Within r2SCAN+rVV10, atomic Cl adsorbed on chlorinated monoclinic HfO2(-111), with 2.3 terminal Cl and 6.9 bridging Cl per nm² (coverage 0.76 per nm²) is found to have a shortest bond from adsorbate Cl to surface Cl of 2.63 Å.